Calculated properties

Compound, Space group, Functional, Interband ε2 (3 eV), Interband ε2 (5 eV)
orthorhombic intermetallic MgPd6Zn5, Cmmm, r²SCAN, 8.7, 6.6